First-principles data

According to HSE06 hybrid DFT, Mg substituting for Be in SrBeF4 in P21/c (1 in 8) has an a of 5.519 Å, a cell length b of 8.225 Å, a cell length c of 8.565 Å, an average nearest-neighbor distance at the 4-coordinate dopant site of 1.862 Å and a change in average atomic volume of 2.764 %.
At the r2SCAN meta-GGA level, tungsten replacing tantalum (W_Ta) (site 2 of 2) in K2BaTa3O9 in P-3m1, no. 164 (substitution level 1/6) shows an a of 5.677 Å, a cell length c of 6.964 Å, an average nearest-neighbor distance at the 6-coordinate dopant site of 1.996 Å and a change in average atomic volume of -0.711 %.